Co₅CuTi₄ (101) surface (P4/mmm), 8.7 Å film by EAM (force field) => surface energy γ 1.95 J/m²
SbZr₂ (I4/mmm) by optB86b-vdW (remark: doubtful: it includes the strain energy of another functional's geometry) => formation energy per atom -0.67 eV per atom